Computed values

As measured, GaAs (phase not stated) has a band gap of 1.42 eV (approximate, undoped).
Task: estimate the LDA (VWN) result for GaAs in P63mc (lattice fixed to that of GaP).
Answer: calculated Eg 0.85 eV

Q: What does GW (G0W0 from PBE) give for Al3PAsSb in P3m1 (-2% uniaxial strain along [11-20])?
A: The calculated Eg is 0.84 eV.

Task: estimate the DFT (PBEsol) result for La2FeCoO6 in C2/m (remark: doubtful).
Answer: calculated Eg 0.00 eV

In experiments on unstrained AlAs (cubic, F-43m), the band gap is 2.16 eV (indirect).
Task: estimate the GW (G0W0 from LDA) result for WZ AlAs (lattice fixed to that of GaAs).
Answer: calculated Eg 2.18 eV